DFT results

We ran the study of a defect (r²SCAN+rVV10, along one configuration coordinate) on As on Se's site in MgIn2Se4 (space group I-4) and found that its room-temperature linewidth of the acceptor emission band is 0.36 eV and its Huang-Rhys factor of the defect is 24.3.
We ran r²SCAN on InZr (space group P4/mmm) and found that its mass per unit volume is 7.80 g/cc, its energy above the convex hull of competing phases is -34 meV atom⁻¹, its atomization energy per atom is 4.48 eV/atom and its total DOS at the Fermi energy is 0.58 per eV per atom.
When Al10Mg3Gd12Si6O48 (space group R-3) is calculated with r²SCAN, the bulk modulus B_0 is 165 GPa.
When Ir4Re (space group I4/m) is calculated with r²SCAN, the mass per unit volume is 22.23 g/cc, the energy above the convex hull of competing phases is 57 meV atom⁻¹, the atomization energy per atom is 7.32 eV/atom and the total DOS at the Fermi energy is 0.79 per eV per atom.